RhNi₂Pt₂ (C2/m) was studied in PBEsol, where its density of electronic states g(E) within roughly 0.2 eV on either side of the Fermi level equals 1.666 states/eV per atom, its spin polarisation in the vicinity of the Fermi level equals -10.49 % and its largest atomic spin magnetic moment equals 0.564 μ_B.